Relaxed structures from a DFT study of a neutral Al atom on Ge's site in H-covered Ge(001)-2×1

They can include metastable forms and reference structures, such as a clean host or a free molecule. Learned potentials proposed many of the starting structures, and made any amorphous part.

A slab (AlGe111H24), relaxed in r2SCAN+rVV10 with the first 32 atoms held:
136
Lattice="11.3144 0 0 0 11.3144 0 0 0 32.5" pbc="T T F"
H 3.415 0.586 6
H 9.072 0.586 6
H 5.071 2.242 6
H 10.728 2.242 6
H 0.586 3.415 6
H 6.244 3.415 6
H 2.242 5.071 6
H 7.899 5.071 6
H 3.415 6.244 6
H 9.072 6.244 6
H 5.071 7.899 6
H 10.728 7.899 6
H 0.586 9.072 6
H 6.244 9.072 6
H 2.242 10.728 6
H 7.899 10.728 6
Ge 4.243 1.414 7
Ge 9.9 1.414 7
Ge 1.414 4.243 7
Ge 7.072 4.243 7
Ge 4.243 7.072 7
Ge 9.9 7.072 7
Ge 1.414 9.9 7
Ge 7.072 9.9 7
Ge 0 0 8.414
Ge 5.657 0 8.414
Ge 2.829 2.829 8.414
Ge 8.486 2.829 8.414
Ge 0 5.657 8.414
Ge 5.657 5.657 8.414
Ge 2.829 8.486 8.414
Ge 8.486 8.486 8.414
Ge 1.414 1.414 9.817
Ge 7.072 1.414 9.824
Ge 4.243 4.243 9.824
Ge 9.9 4.243 9.817
Ge 1.415 7.071 9.824
Ge 7.072 7.071 9.817
Ge 4.243 9.9 9.817
Ge 9.9 9.9 9.824
Ge 2.829 0 11.228
Ge 8.486 0 11.241
Ge 0 2.829 11.228
Ge 5.658 2.828 11.242
Ge 2.829 5.657 11.242
Ge 8.486 5.657 11.229
Ge 0 8.485 11.241
Ge 5.657 8.485 11.229
Ge 4.238 1.409 12.645
Ge 9.906 1.42 12.645
Ge 1.409 4.238 12.646
Ge 7.077 4.248 12.647
Ge 4.249 7.076 12.647
Ge 9.895 7.066 12.646
Ge 1.42 9.905 12.645
Ge 7.066 9.894 12.645
Ge 0.009 0.008 14.063
Ge 2.821 2.821 14.064
Ge 8.495 2.836 14.064
Ge 11.306 5.649 14.065
Ge 5.664 5.664 14.066
Ge 2.837 8.494 14.064
Ge 8.479 8.478 14.065
Ge 5.65 11.306 14.064
Ge 7.072 1.414 15.449
Ge 1.414 7.072 15.45
Ge 1.415 1.415 15.497
Ge 4.242 4.242 15.453
Ge 9.9 4.243 15.499
Ge 7.072 7.072 15.497
Ge 4.244 9.9 15.499
Ge 9.901 9.901 15.45
Ge 2.829 0.002 16.931
Ge 8.486 0 16.863
Ge 0.002 2.829 16.931
Ge 5.658 2.826 16.863
Ge 2.826 5.658 16.864
Ge 8.485 5.658 16.931
Ge 0 8.486 16.863
Ge 5.658 8.485 16.932
Ge 4.271 1.436 18.309
Ge 9.874 1.392 18.304
Ge 7.044 4.219 18.306
Ge 1.437 4.271 18.309
Ge 4.219 7.044 18.306
Ge 9.923 7.1 18.306
Ge 1.392 9.874 18.304
Ge 7.1 9.923 18.306
Ge 5.694 0.026 19.734
Ge 8.452 2.8 19.733
Ge 2.871 2.871 19.728
Ge 5.622 5.622 19.738
Ge 0.026 5.693 19.734
Ge 2.8 8.452 19.733
Ge 8.516 8.516 19.737
Ge 11.277 11.277 19.727
Ge 1.417 1.417 21.016
Ge 9.881 4.26 21.049
Ge 7.069 7.069 21.048
Ge 4.26 9.881 21.048
Ge 7.074 1.414 21.231
Ge 1.414 7.074 21.231
Ge 9.899 9.899 21.238
Ge 4.245 4.245 21.252
Ge 2.833 0.003 22.392
Ge 0.002 2.833 22.392
Ge 8.456 5.653 22.454
Ge 5.653 8.456 22.454
Ge 5.689 2.842 22.715
Ge 2.842 5.689 22.714
Ge 11.309 8.475 22.705
Ge 8.475 11.309 22.705
Ge 9.989 1.5 23.947
Ge 1.499 9.99 23.947
Ge 4.171 1.33 23.953
Ge 1.33 4.17 23.952
Ge 7.101 4.367 24.041
Ge 9.785 7.019 23.995
Ge 4.367 7.102 24.041
Ge 7.019 9.784 23.995
Ge 0.542 0.542 25.214
Ge 2.305 2.304 25.21
Ge 9.017 3.362 25.206
Ge 10.777 5.131 25.214
Ge 3.362 9.017 25.206
Ge 5.131 10.777 25.214
Ge 7.972 7.972 25.351
Al 6.171 6.171 25.534
H 2.684 2.684 26.65
H 8.607 8.609 26.602
H 0.158 0.159 26.652
H 8.691 2.954 26.652
H 11.176 5.488 26.655
H 2.953 8.69 26.652
H 5.488 11.175 26.656
H 5.738 5.739 27.002

A slab (AlGe111H24), relaxed in r2SCAN+rVV10 with the first 32 atoms held:
136
Lattice="11.3144 0 0 0 11.3144 0 0 0 32.5" pbc="T T F"
H 3.415 0.586 6
H 9.072 0.586 6
H 5.071 2.242 6
H 10.728 2.242 6
H 0.586 3.415 6
H 6.244 3.415 6
H 2.242 5.071 6
H 7.899 5.071 6
H 3.415 6.244 6
H 9.072 6.244 6
H 5.071 7.899 6
H 10.728 7.899 6
H 0.586 9.072 6
H 6.244 9.072 6
H 2.242 10.728 6
H 7.899 10.728 6
Ge 4.243 1.414 7
Ge 9.9 1.414 7
Ge 1.414 4.243 7
Ge 7.072 4.243 7
Ge 4.243 7.072 7
Ge 9.9 7.072 7
Ge 1.414 9.9 7
Ge 7.072 9.9 7
Ge 0 0 8.414
Ge 5.657 0 8.414
Ge 2.829 2.829 8.414
Ge 8.486 2.829 8.414
Ge 0 5.657 8.414
Ge 5.657 5.657 8.414
Ge 2.829 8.486 8.414
Ge 8.486 8.486 8.414
Ge 1.414 1.414 9.817
Ge 7.072 1.414 9.824
Ge 4.243 4.243 9.824
Ge 9.9 4.243 9.817
Ge 1.415 7.071 9.824
Ge 7.072 7.071 9.817
Ge 4.243 9.9 9.817
Ge 9.9 9.9 9.824
Ge 2.828 0 11.228
Ge 8.486 0 11.243
Ge 0 2.829 11.229
Ge 5.657 2.828 11.242
Ge 2.829 5.657 11.243
Ge 8.486 5.657 11.229
Ge 0 8.485 11.242
Ge 5.658 8.486 11.229
Ge 4.237 1.408 12.645
Ge 9.906 1.421 12.646
Ge 1.409 4.237 12.646
Ge 7.077 4.248 12.645
Ge 4.25 7.077 12.646
Ge 9.895 7.066 12.647
Ge 1.42 9.905 12.645
Ge 7.066 9.894 12.646
Ge 0.009 0.008 14.065
Ge 2.821 2.82 14.066
Ge 8.494 2.838 14.066
Ge 11.307 5.649 14.067
Ge 5.667 5.665 14.066
Ge 2.837 8.494 14.065
Ge 8.478 8.478 14.066
Ge 5.648 11.306 14.066
Ge 7.07 1.415 15.449
Ge 4.244 4.242 15.45
Ge 1.413 1.414 15.5
Ge 9.9 4.244 15.5
Ge 1.416 7.072 15.451
Ge 7.073 7.071 15.501
Ge 4.243 9.898 15.5
Ge 9.9 9.902 15.451
Ge 2.83 0.001 16.934
Ge 8.483 0.001 16.863
Ge 5.66 2.831 16.864
Ge 11.311 2.827 16.935
Ge 2.83 5.654 16.863
Ge 8.488 5.659 16.938
Ge 0 8.486 16.863
Ge 5.656 8.482 16.935
Ge 4.27 1.442 18.306
Ge 9.864 1.393 18.31
Ge 7.048 4.219 18.31
Ge 1.438 4.269 18.305
Ge 4.221 7.035 18.31
Ge 9.93 7.101 18.312
Ge 1.389 9.874 18.306
Ge 7.098 9.923 18.305
Ge 5.698 0.037 19.729
Ge 8.45 2.801 19.747
Ge 2.866 2.869 19.729
Ge 5.63 5.621 19.748
Ge 0.035 5.689 19.737
Ge 2.794 8.443 19.728
Ge 8.518 8.521 19.737
Ge 11.272 11.28 19.728
Ge 1.406 1.419 21.021
Ge 4.247 9.892 21.021
Ge 9.882 4.272 21.053
Ge 7.101 7.054 21.053
Ge 7.047 1.432 21.248
Ge 4.261 4.218 21.248
Ge 1.418 7.068 21.245
Ge 9.897 9.904 21.245
Ge 0.001 2.844 22.401
Ge 5.672 8.487 22.401
Ge 2.802 11.288 22.383
Ge 8.434 5.605 22.481
Ge 8.491 0.031 22.706
Ge 2.86 5.662 22.706
Ge 11.295 8.467 22.714
Ge 5.665 2.836 22.758
Ge 4.135 1.306 23.915
Ge 9.996 1.53 23.982
Ge 1.343 4.169 23.963
Ge 9.798 6.97 23.979
Ge 4.359 7.167 23.981
Ge 6.998 9.828 23.963
Ge 1.484 9.97 23.953
Al 7.125 4.296 24.139
Ge 0.537 0.527 25.212
Ge 2.301 2.282 25.205
Ge 3.355 9.023 25.211
Ge 5.111 10.786 25.206
Ge 9.062 3.346 25.35
Ge 10.809 5.123 25.255
Ge 6.175 6.233 25.35
Ge 7.952 7.98 25.255
H 2.704 2.654 26.642
H 5.483 11.19 26.642
H 0.157 0.142 26.651
H 11.269 5.562 26.656
H 8.39 8.441 26.657
H 2.97 8.642 26.65
H 9.004 2.854 26.807
H 5.682 6.177 26.807

A slab (AlGe111H24), relaxed in r2SCAN+rVV10 with the first 32 atoms held:
136
Lattice="11.3144 0 0 0 11.3144 0 0 0 32.5" pbc="T T F"
H 3.415 0.586 6
H 9.072 0.586 6
H 5.071 2.242 6
H 10.728 2.242 6
H 0.586 3.415 6
H 6.244 3.415 6
H 2.242 5.071 6
H 7.899 5.071 6
H 3.415 6.244 6
H 9.072 6.244 6
H 5.071 7.899 6
H 10.728 7.899 6
H 0.586 9.072 6
H 6.244 9.072 6
H 2.242 10.728 6
H 7.899 10.728 6
Ge 4.243 1.414 7
Ge 9.9 1.414 7
Ge 1.414 4.243 7
Ge 7.072 4.243 7
Ge 4.243 7.072 7
Ge 9.9 7.072 7
Ge 1.414 9.9 7
Ge 7.072 9.9 7
Ge 0 0 8.414
Ge 5.657 0 8.414
Ge 2.829 2.829 8.414
Ge 8.486 2.829 8.414
Ge 0 5.657 8.414
Ge 5.657 5.657 8.414
Ge 2.829 8.486 8.414
Ge 8.486 8.486 8.414
Ge 1.414 1.414 9.818
Ge 7.072 1.414 9.823
Ge 4.243 4.243 9.823
Ge 9.9 4.243 9.818
Ge 1.415 7.071 9.824
Ge 7.072 7.071 9.818
Ge 4.243 9.9 9.818
Ge 9.9 9.9 9.824
Ge 2.829 0 11.23
Ge 8.486 0 11.242
Ge 0 2.829 11.23
Ge 5.657 2.829 11.239
Ge 2.829 5.657 11.242
Ge 8.486 5.657 11.23
Ge 0 8.485 11.24
Ge 5.657 8.486 11.23
Ge 4.24 1.41 12.645
Ge 9.905 1.42 12.647
Ge 1.41 4.238 12.647
Ge 7.075 4.246 12.645
Ge 4.249 7.076 12.647
Ge 9.896 7.067 12.645
Ge 1.419 9.904 12.644
Ge 7.066 9.895 12.647
Ge 0.008 0.006 14.066
Ge 2.824 2.821 14.066
Ge 8.491 2.835 14.066
Ge 5.665 5.662 14.066
Ge 11.306 5.651 14.066
Ge 2.835 8.494 14.066
Ge 8.48 8.478 14.066
Ge 5.65 11.309 14.066
Ge 1.418 1.412 15.496
Ge 7.071 1.414 15.457
Ge 4.243 4.243 15.457
Ge 9.897 4.245 15.496
Ge 1.414 7.072 15.454
Ge 7.074 7.069 15.496
Ge 4.241 9.903 15.496
Ge 9.901 9.899 15.453
Ge 2.83 0.001 16.936
Ge 0 2.828 16.922
Ge 5.657 2.828 16.873
Ge 2.827 5.659 16.871
Ge 8.485 5.656 16.936
Ge 0 8.486 16.871
Ge 5.657 8.486 16.922
Ge 8.487 11.312 16.871
Ge 4.266 1.437 18.315
Ge 9.884 1.393 18.303
Ge 7.048 4.22 18.315
Ge 1.431 4.264 18.303
Ge 4.222 7.055 18.303
Ge 9.925 7.096 18.314
Ge 1.39 9.875 18.313
Ge 7.093 9.916 18.303
Ge 5.706 0.033 19.734
Ge 8.452 2.78 19.734
Ge 2.862 2.877 19.734
Ge 5.609 5.624 19.734
Ge 0.031 5.685 19.741
Ge 2.801 8.455 19.741
Ge 8.514 8.517 19.741
Ge 11.283 11.286 19.741
Ge 1.427 1.414 21.048
Ge 9.887 4.243 21.048
Ge 7.072 7.059 21.048
Ge 4.243 9.913 21.048
Ge 7.05 1.436 21.233
Ge 4.265 4.221 21.233
Ge 1.419 7.067 21.243
Ge 9.896 9.905 21.243
Ge 0 2.828 22.415
Ge 5.657 8.486 22.415
Ge 2.836 0.007 22.45
Ge 8.479 5.65 22.451
Ge 8.465 0.021 22.687
Ge 2.85 5.636 22.687
Ge 0 8.486 22.696
Al 5.657 2.828 22.764
Ge 4.159 1.33 24.027
Ge 9.961 1.516 23.976
Ge 1.353 4.141 23.975
Ge 7.155 4.327 24.027
Ge 9.829 7 23.975
Ge 4.345 7.133 23.976
Ge 6.97 9.839 23.976
Ge 1.485 9.971 23.975
Ge 0.485 0.508 25.237
Ge 10.83 5.15 25.237
Ge 7.978 8.001 25.237
Ge 3.336 8.971 25.237
Ge 2.261 2.246 25.262
Ge 9.054 3.411 25.262
Ge 6.24 6.226 25.262
Ge 5.074 10.746 25.262
H 0.083 0.104 26.665
H 2.594 2.65 26.708
H 8.721 3.007 26.708
H 11.233 5.554 26.665
H 5.836 5.892 26.709
H 8.382 8.404 26.665
H 2.932 8.568 26.665
H 5.479 11.08 26.709

A slab (AlGe111H24), relaxed in r2SCAN+rVV10 with the first 32 atoms held:
136
Lattice="11.3144 0 0 0 11.3144 0 0 0 32.5" pbc="T T F"
H 3.415 0.586 6
H 9.072 0.586 6
H 5.071 2.242 6
H 10.728 2.242 6
H 0.586 3.415 6
H 6.244 3.415 6
H 2.242 5.071 6
H 7.899 5.071 6
H 3.415 6.244 6
H 9.072 6.244 6
H 5.071 7.899 6
H 10.728 7.899 6
H 0.586 9.072 6
H 6.244 9.072 6
H 2.242 10.728 6
H 7.899 10.728 6
Ge 4.243 1.414 7
Ge 9.9 1.414 7
Ge 1.414 4.243 7
Ge 7.072 4.243 7
Ge 4.243 7.072 7
Ge 9.9 7.072 7
Ge 1.414 9.9 7
Ge 7.072 9.9 7
Ge 0 0 8.414
Ge 5.657 0 8.414
Ge 2.829 2.829 8.414
Ge 8.486 2.829 8.414
Ge 0 5.657 8.414
Ge 5.657 5.657 8.414
Ge 2.829 8.486 8.414
Ge 8.486 8.486 8.414
Ge 1.414 1.415 9.816
Ge 7.072 1.414 9.825
Ge 4.243 4.243 9.825
Ge 9.901 4.242 9.816
Ge 1.415 7.071 9.825
Ge 7.071 7.072 9.816
Ge 4.243 9.9 9.816
Ge 9.9 9.9 9.825
Ge 2.829 0 11.226
Ge 8.486 0 11.244
Ge 0.001 2.828 11.229
Ge 5.658 2.829 11.243
Ge 2.829 5.657 11.244
Ge 8.486 5.657 11.225
Ge 0 8.485 11.243
Ge 5.657 8.486 11.229
Ge 4.237 1.408 12.644
Ge 9.907 1.421 12.647
Ge 1.408 4.237 12.648
Ge 7.08 4.251 12.644
Ge 4.25 7.078 12.648
Ge 9.892 7.063 12.644
Ge 1.421 9.906 12.644
Ge 7.066 9.893 12.647
Ge 0.01 0.007 14.066
Ge 2.822 2.819 14.066
Ge 8.495 2.84 14.066
Ge 11.303 5.648 14.066
Ge 5.669 5.667 14.066
Ge 2.836 8.495 14.066
Ge 8.477 8.474 14.066
Ge 5.648 11.307 14.066
Ge 7.07 1.419 15.446
Ge 4.248 4.241 15.446
Ge 1.41 7.073 15.446
Ge 9.902 9.895 15.446
Ge 1.415 1.414 15.502
Ge 9.9 4.243 15.507
Ge 7.072 7.071 15.507
Ge 4.243 9.9 15.502
Ge 8.486 0 16.848
Ge 2.829 5.657 16.849
Ge 2.829 0 16.941
Ge 0.002 2.827 16.942
Ge 5.661 2.832 16.867
Ge 8.486 5.657 16.947
Ge 5.656 8.488 16.943
Ge 11.311 8.483 16.867
Ge 4.272 1.443 18.311
Ge 9.87 1.376 18.301
Ge 7.044 4.215 18.321
Ge 1.453 4.273 18.301
Ge 4.205 7.041 18.301
Ge 9.928 7.099 18.32
Ge 1.386 9.871 18.31
Ge 7.102 9.938 18.301
Ge 5.699 0.042 19.741
Ge 8.468 2.79 19.737
Ge 2.87 2.87 19.741
Ge 5.618 5.639 19.737
Ge 0.039 5.675 19.737
Ge 2.787 8.444 19.74
Ge 8.504 8.524 19.737
Ge 11.272 11.273 19.74
Ge 1.416 1.412 21.028
Ge 9.898 4.245 21.035
Ge 7.073 7.07 21.034
Ge 4.241 9.902 21.028
Ge 7.072 1.428 21.257
Ge 4.257 4.243 21.257
Ge 1.4 7.072 21.257
Ge 9.9 9.886 21.257
Ge 2.828 0 22.404
Ge 11.313 2.829 22.399
Al 8.485 5.658 22.444
Ge 5.658 8.485 22.399
Ge 8.486 0 22.71
Ge 2.828 5.657 22.71
Ge 5.661 2.832 22.75
Ge 11.31 8.482 22.75
Ge 4.15 1.32 23.967
Ge 9.982 1.512 23.975
Ge 1.316 4.161 23.975
Ge 7.152 4.324 24.007
Ge 9.819 6.991 24.006
Ge 4.341 7.153 23.975
Ge 6.99 9.802 23.975
Ge 1.508 9.994 23.967
Ge 0.532 0.536 25.228
Ge 2.293 2.297 25.228
Ge 3.364 9.017 25.227
Ge 5.126 10.778 25.228
Ge 9.012 3.358 25.271
Ge 10.785 5.131 25.27
Ge 6.187 6.183 25.271
Ge 7.96 7.957 25.271
H 0.153 0.146 26.666
H 2.683 2.676 26.666
H 8.71 2.918 26.716
H 11.225 5.434 26.715
H 5.747 5.881 26.716
H 8.261 8.397 26.716
H 2.974 8.638 26.666
H 5.505 11.168 26.666

A slab (AlGe111H24), relaxed in r2SCAN+rVV10 with the first 32 atoms held:
136
Lattice="11.3144 0 0 0 11.3144 0 0 0 32.5" pbc="T T F"
H 3.415 0.586 6
H 9.072 0.586 6
H 5.071 2.242 6
H 10.728 2.242 6
H 0.586 3.415 6
H 6.244 3.415 6
H 2.242 5.071 6
H 7.899 5.071 6
H 3.415 6.244 6
H 9.072 6.244 6
H 5.071 7.899 6
H 10.728 7.899 6
H 0.586 9.072 6
H 6.244 9.072 6
H 2.242 10.728 6
H 7.899 10.728 6
Ge 4.243 1.414 7
Ge 9.9 1.414 7
Ge 1.414 4.243 7
Ge 7.072 4.243 7
Ge 4.243 7.072 7
Ge 9.9 7.072 7
Ge 1.414 9.9 7
Ge 7.072 9.9 7
Ge 0 0 8.414
Ge 5.657 0 8.414
Ge 2.829 2.829 8.414
Ge 8.486 2.829 8.414
Ge 0 5.657 8.414
Ge 5.657 5.657 8.414
Ge 2.829 8.486 8.414
Ge 8.486 8.486 8.414
Ge 1.414 1.414 9.818
Ge 7.071 1.415 9.824
Ge 4.243 4.243 9.821
Ge 9.9 4.243 9.818
Ge 1.415 7.071 9.824
Ge 7.072 7.072 9.818
Ge 4.243 9.9 9.818
Ge 9.9 9.9 9.823
Ge 2.828 0 11.231
Ge 8.486 0 11.242
Ge 0 2.829 11.231
Ge 5.655 2.831 11.24
Ge 2.831 5.655 11.241
Ge 8.486 5.657 11.231
Ge 0 8.486 11.242
Ge 5.658 8.485 11.231
Ge 4.237 1.412 12.645
Ge 9.904 1.419 12.647
Ge 1.413 4.237 12.646
Ge 7.073 4.249 12.646
Ge 4.249 7.073 12.646
Ge 9.896 7.067 12.647
Ge 1.419 9.904 12.647
Ge 7.067 9.896 12.647
Ge 0.007 0.007 14.068
Ge 2.821 2.821 14.072
Ge 8.488 2.835 14.064
Ge 5.665 5.665 14.072
Ge 11.312 5.65 14.064
Ge 2.836 8.488 14.064
Ge 8.479 8.479 14.069
Ge 5.65 11.312 14.064
Ge 1.412 1.412 15.503
Ge 7.068 1.418 15.458
Ge 4.243 4.243 15.46
Ge 9.9 4.243 15.485
Ge 1.418 7.068 15.458
Ge 7.074 7.074 15.504
Ge 4.243 9.9 15.485
Ge 9.9 9.9 15.457
Ge 8.484 0.001 16.871
Ge 5.656 2.83 16.88
Ge 11.303 2.832 16.927
Ge 2.83 5.656 16.88
Ge 8.497 5.653 16.927
Ge 0.002 8.484 16.871
Ge 5.653 8.497 16.927
Ge 2.833 11.303 16.927
Ge 4.245 1.437 18.306
Ge 9.872 1.392 18.314
Ge 1.437 4.245 18.306
Ge 7.048 4.24 18.306
Ge 4.241 7.049 18.306
Ge 9.929 7.094 18.314
Ge 1.392 9.872 18.314
Ge 7.094 9.929 18.314
Ge 5.688 0.045 19.737
Ge 8.441 2.798 19.737
Ge 2.867 2.867 19.739
Ge 5.618 5.618 19.739
Ge 0.045 5.687 19.737
Ge 2.798 8.441 19.737
Ge 8.523 8.523 19.743
Ge 11.277 11.278 19.743
Ge 1.416 1.417 21.024
Ge 9.9 4.243 21.039
Ge 7.069 7.069 21.024
Ge 4.243 9.9 21.04
Al 4.243 4.243 21.247
Ge 9.9 9.9 21.244
Ge 7.065 1.421 21.261
Ge 1.421 7.064 21.261
Ge 2.835 0.01 22.418
Ge 0.01 2.835 22.418
Ge 8.476 5.65 22.418
Ge 5.65 8.476 22.418
Ge 8.486 0 22.708
Ge 5.65 2.835 22.725
Ge 2.836 5.65 22.725
Ge 0 8.486 22.708
Ge 4.18 1.326 23.994
Ge 9.985 1.508 23.978
Ge 1.326 4.18 23.993
Ge 7.16 4.306 23.994
Ge 9.815 6.978 23.978
Ge 4.306 7.16 23.994
Ge 6.978 9.815 23.978
Ge 1.507 9.985 23.978
Ge 0.535 0.536 25.236
Ge 2.299 2.298 25.238
Ge 6.187 6.187 25.238
Ge 7.95 7.951 25.236
Ge 9.024 3.363 25.265
Ge 10.777 5.123 25.264
Ge 3.363 9.024 25.265
Ge 5.123 10.777 25.265
H 0.151 0.151 26.675
H 2.668 2.668 26.685
H 8.645 2.96 26.7
H 11.156 5.527 26.699
H 5.818 5.818 26.686
H 8.335 8.335 26.675
H 2.959 8.645 26.7
H 5.527 11.155 26.7

A slab (AlGe111H24), relaxed in r2SCAN+rVV10 with the first 32 atoms held:
136
Lattice="11.3144 0 0 0 11.3144 0 0 0 32.5" pbc="T T F"
H 3.415 0.586 6
H 9.072 0.586 6
H 5.071 2.242 6
H 10.728 2.242 6
H 0.586 3.415 6
H 6.244 3.415 6
H 2.242 5.071 6
H 7.899 5.071 6
H 3.415 6.244 6
H 9.072 6.244 6
H 5.071 7.899 6
H 10.728 7.899 6
H 0.586 9.072 6
H 6.244 9.072 6
H 2.242 10.728 6
H 7.899 10.728 6
Ge 4.243 1.414 7
Ge 9.9 1.414 7
Ge 1.414 4.243 7
Ge 7.072 4.243 7
Ge 4.243 7.072 7
Ge 9.9 7.072 7
Ge 1.414 9.9 7
Ge 7.072 9.9 7
Ge 0 0 8.414
Ge 5.657 0 8.414
Ge 2.829 2.829 8.414
Ge 8.486 2.829 8.414
Ge 0 5.657 8.414
Ge 5.657 5.657 8.414
Ge 2.829 8.486 8.414
Ge 8.486 8.486 8.414
Ge 1.414 1.414 9.816
Ge 7.072 1.414 9.825
Ge 4.243 4.243 9.825
Ge 9.9 4.243 9.817
Ge 1.414 7.071 9.825
Ge 7.072 7.071 9.814
Ge 4.243 9.899 9.817
Ge 9.901 9.9 9.825
Ge 2.828 0 11.228
Ge 8.486 0 11.245
Ge 0.001 2.828 11.228
Ge 5.657 2.829 11.245
Ge 2.829 5.657 11.245
Ge 8.484 5.659 11.227
Ge 0 8.486 11.245
Ge 5.659 8.484 11.227
Ge 4.236 1.407 12.647
Ge 9.907 1.422 12.647
Ge 1.407 4.236 12.647
Ge 7.077 4.253 12.646
Ge 4.253 7.077 12.646
Ge 9.891 7.066 12.646
Ge 1.422 9.907 12.647
Ge 7.067 9.89 12.645
Ge 0.009 0.009 14.068
Ge 2.82 2.82 14.068
Ge 8.495 2.843 14.064
Ge 11.3 5.648 14.064
Ge 5.666 5.666 14.072
Ge 2.843 8.495 14.064
Ge 8.477 8.477 14.072
Ge 5.648 11.3 14.064
Ge 7.072 1.414 15.436
Ge 1.415 7.072 15.436
Ge 1.415 1.414 15.505
Ge 4.241 4.241 15.455
Ge 9.895 4.248 15.508
Ge 7.072 7.072 15.51
Ge 4.248 9.895 15.507
Ge 9.902 9.902 15.455
Ge 8.481 0.01 16.856
Ge 5.662 2.819 16.856
Ge 11.313 2.83 16.941
Ge 2.819 5.662 16.856
Ge 0.01 8.481 16.856
Ge 2.831 11.312 16.941
Ge 8.484 5.659 16.954
Ge 5.659 8.484 16.955
Ge 4.274 1.439 18.311
Ge 9.869 1.389 18.311
Ge 7.021 4.213 18.309
Ge 1.439 4.274 18.312
Ge 4.214 7.021 18.309
Ge 9.93 7.122 18.309
Ge 1.389 9.869 18.311
Ge 7.122 9.929 18.309
Ge 5.696 0.027 19.737
Ge 8.447 2.802 19.737
Ge 2.862 2.861 19.74
Ge 5.622 5.622 19.745
Ge 0.027 5.696 19.738
Ge 2.802 8.447 19.737
Ge 8.521 8.521 19.745
Ge 11.282 11.282 19.74
Ge 1.414 1.414 21.028
Al 7.072 7.071 21.038
Ge 9.899 4.244 21.05
Ge 4.245 9.898 21.05
Ge 7.072 1.414 21.248
Ge 4.241 4.241 21.234
Ge 1.414 7.072 21.248
Ge 9.902 9.902 21.234
Ge 2.825 0.003 22.41
Ge 0.004 2.825 22.409
Ge 8.488 5.655 22.424
Ge 5.655 8.488 22.423
Ge 5.662 2.836 22.712
Ge 2.836 5.662 22.712
Ge 11.307 8.481 22.712
Ge 8.481 11.307 22.712
Ge 4.161 1.328 23.974
Ge 9.982 1.5 23.974
Ge 1.328 4.16 23.974
Ge 7.181 4.32 23.994
Ge 9.822 6.962 23.994
Ge 4.321 7.181 23.993
Ge 6.962 9.822 23.993
Ge 1.5 9.983 23.975
Ge 0.532 0.533 25.231
Ge 2.297 2.296 25.231
Ge 6.189 6.189 25.239
Ge 7.954 7.954 25.238
Ge 9.03 3.349 25.271
Ge 10.795 5.113 25.271
Ge 3.348 9.029 25.271
Ge 5.114 10.794 25.271
H 0.153 0.153 26.672
H 2.676 2.676 26.672
H 8.681 2.934 26.712
H 11.21 5.462 26.711
H 5.813 5.814 26.683
H 8.329 8.33 26.683
H 2.934 8.68 26.711
H 5.463 11.209 26.712
